Calculated properties

[PET-MAD-S 1.6 (machine-learned potential)] tetragonal SnS₂ in I-42d, neutral Sn vacancy, in the tin-rich limit, using a cell of 30 atoms: formation energy = 2.64 eV